First-principles data

PBE0-D3(BJ)//ωB97X-D3(BJ) gives gaseous GeH2(tBu) (name: (tert-butyl)dihydridogermanium) (remark: not checked against measurements) a first vertical ionization energy of 7.78 eV, a first adiabatic ionization energy of 6.95 eV, a vertical first electron affinity of 0.84 eV, an adiabatic electron affinity of 1.49 eV and a vertical photodetachment energy of the anion of 1.96 eV.
DFT (r2SCAN) predicts that a Ga atom (neighbours O at 1.86, 1.89, 1.93, 1.96 and 2.00 Å; nearest metal Ga at 2.86 Å; 3.91 Å from the defect) at interstitial H (charge +1; as a hydroxyl; nearest metals Ga at 2.2 Å, Ga at 2.3 Å, Ga at 2.6 Å, Ga at 2.9 Å and Ga at 2.9 Å) in amorphous Ga2O3 (remark: such values missed their lab check; a learned potential made the glass; includes a lasting rearrangement of the glass) has a quadrupole interaction constant C_Q of the ⁷¹Ga nucleus of -20.7 MHz and a quadrupole asymmetry parameter η of 0.76.